Computed values

1. Ca1 Cd2 Te4 Zn1 (R3m): r2SCAN meta-GGA formation energy -0.79 eV/atom
2. O7 P2 Sr2 (C2/m): TPSS (remark: doubtful: it includes the strain energy of another functional's geometry) formation energy -2.76 eV/atom